Simulation summary

When R-3m KBiS2(10-14) on P63/mmc WSe2(0001) is calculated with r²SCAN+rVV10, the work of separation per unit area is 0.344 J/m2, the minimum atom–atom distance between film and substrate is 3.47 angstrom and the potential step due to the interface dipole is -0.215 eV.
When SnO2(100) [P4_2/mnm] on PtO2(110) [Pnnm] is calculated with r²SCAN+rVV10, the work of separation per unit area is 0.942 J/m2, the minimum atom–atom distance between film and substrate is 2.04 angstrom and the potential step due to the interface dipole is 0.0533 eV.
We ran r²SCAN+rVV10 on Au(111) [Fm-3m] on MgGeO3(110) [C2/c] (remark: this method failed a lab check: work of separation) and found that its work of separation per unit area is 0.639 J/m2.
We ran r²SCAN+rVV10 on Ta4N5(100) [I4/m] on BaGeF6(11-20) [R-3m] (remark: this method failed a lab check: work of separation) and found that its work of separation per unit area is 0.570 J/m2.